the reaction Ni(EtCp)2(g) + 11/2 [AlH(CH3)2]2(g) → NiAl3(s) + 2 Al(EtCp)(CH3)2(g) + 6 Al(CH3)3(g) + 11/2 H2(g) / RPBE//rev-vdW-DF2 (remark: this method missed its lab check, putting depositions too far uphill) / electronic reaction energy ΔE_r 0.23 eV / Gibbs free energy of reaction at 200 °C and 1 bar partial pressure of each gas -4.77 eV / Gibbs free energy of reaction at 300 °C and 1 bar partial pressure of each gas -5.73 eV / Gibbs free energy of reaction at 400 °C and 1 bar partial pressure of each gas -6.69 eV